Simulation summary

Pd5AlI2, sheet / r2SCAN (remark: doubtful) / DOS near E<sub>F</sub> (about ±0.4 eV) 0.400 states/eV per atom